Computed values

Calculations on Pt incorporated on the Si sublattice (Pt_Si) in β-N4Si3 (space group P63/m) (charge state -4, Pt relaxed off-center) with hybrid DFT (HSE06) yield a minimum principal value of the onsite force-constant tensor Φ_ii of the platinum atom of 8.7 eV/Å², a Pt self-force constant in the principal direction of intermediate stiffness of 18.7 eV/Å² and a largest eigenvalue of the on-site force-constant matrix of Pt of 37.2 eV/Å².

With DFT (r2SCAN), we obtain for Pt incorporated on the In sublattice (Pt_In) in bixbyite In2O3 (space group Ia-3) (In site with S6 symmetry, charge state +1) a minimum principal value of the onsite force-constant tensor Φ_ii of the platinum atom of 32.4 eV/Å², a Pt self-force constant in the principal direction of intermediate stiffness of 42.6 eV/Å² and a largest eigenvalue of the on-site force-constant matrix of Pt of 42.6 eV/Å².

Calculations on Pt on Ga's site in β-Ga2O3 (space group C2/m) (octahedral Ga site, charge +1) with DFT (PBEsol) yield a minimum principal value of the onsite force-constant tensor Φ_ii of the platinum atom of 39.9 eV/Å², a Pt self-force constant in the principal direction of intermediate stiffness of 48.1 eV/Å² and a largest eigenvalue of the on-site force-constant matrix of Pt of 51.3 eV/Å².

With DFT (r2SCAN), we obtain for Pt incorporated on the C sublattice (Pt_C) in 3C-CSi (space group F-43m) (net charge +2 e) an onsite force constant Φ_ii of the platinum atom along any direction of 23.7 eV/Å².